Calculated properties

## cubic perovskite cesium lead bromide
r²SCAN results
relative energy E$_{rel}$ (reference: Pnma structure): 18.65 meV per atom

## WN (P63mc)
LDA results
remark: doubtful: it includes the strain energy of another functional's geometry
relative energy E$_{rel}$ (reference: Pnma structure): 188.8 meV per atom

## tetragonal carbon diselenide (P4$_2$/mnm)
LDA results
relative energy E$_{rel}$ (reference: Pnma structure): 22.63 meV per atom

## zincblende vanadium monosulfide
RPA@PBEsol results
remark: doubtful: it includes the strain energy of another functional's geometry
relative energy E$_{rel}$ (reference: Pnma structure): 397.8 meV per atom